Calculated properties

Pb2TiNbO6 (space group P4/mmm) / r2SCAN / electronic density of states at the Fermi level N(EF) 0.234 states/eV per atom / DOS spin polarization near EF 20.90 %
RuIn₂ (space group #70) / r2SCAN / bulk modulus B0 130 GPa
La2NiSi6 (space group Amm2) / PBE / average volume per atom 19.8 Å³ per atom
SnGe (space group P63mc) / MACE-MPA-0 (machine-learned potential) / total-energy difference E − E_I4̄m2 -139.8 meV atom⁻¹
BaNi₂Sn₂ (space group #11) / PBE / cell length a 4.686 Å / cell parameter along the b axis 4.560 Å / unit-cell edge length c 10.47 Å / cell angle beta (conventional cell) 93.20 °
WC-type NbN (space group #187), +2% biaxial strain in the (0001) plane / PBEsol / cell length a 2.992 Å / unit-cell edge length c 2.836 Å / density 8.073 g/cm^3 / average nearest-neighbor distance ⟨dNN⟩ 2.235 Å / d_min(N–first shell) 2.235 Å / first-shell N bond distance (max.) 2.235 Å; vs lab value: unstrained NbN (WC type, P-6m2): a = 2.95, c = 2.772 Å (N-deficient, NbN0.80-NbN0.90); unstrained NbN (phase not stated): density = 8.26 g/cm³ (pycnometry)
CoNiGe₂ (space group #31), +2% biaxial strain in the (001) plane / PBE / first-shell Ni bond distance (max.) 2.849 Å / εzz (z normal to the (001) plane) -2.125 %
Ti₄ZnPbC₂ (space group #187) / PET-OMat-S (machine-learned potential) / lowest zone-center optical phonon frequency (negative if imaginary) 59.08 cm^-1